Simulation summary

Q: What does r²SCAN give for cubic Mg4ZnCd3In4 [P-43m]?
A: The volume is 24.1 Å³/atom.

Task: estimate the PET-OMat-S (machine-learned potential) result for orthorhombic VMoN2 [Amm2].
Answer: volume 9.4 Å³/atom

Task: estimate the r²SCAN result for CaNiMnGe2 [I-4m2].
Answer: volume 17.4 Å³/atom

Task: estimate the rVV10 result for trigonal WTa2S5Te [P3m1].
Answer: volume 20.5 Å³/atom

Task: estimate the r²SCAN result for orthorhombic Au4AgSn3 [Pmm2] (-2% axial strain in the [001] direction).
Answer: volume 22.1 Å³/atom

Task: estimate the r²SCAN result for cubic CrFe4Pd [F-43m].
Answer: volume 13.4 Å³/atom

Task: estimate the PET-MAD-S 1.6 (machine-learned potential) result for rhombohedral Mg2Zn3Se4Te [R3m].
Answer: volume 25.4 Å³/atom

Task: estimate the PBEsol result for monoclinic Cu2CdGeSSe3 [Cm] (external pressure of 2 GPa).
Answer: volume 21.2 Å³/atom